2H-Si<sub>0.5</sub>Ge<sub>0.5</sub>
functional: rVV10
remark: doubtful: it includes the strain energy of another functional's geometry
ΔE relative to I-4m2: -367.5 meV/atom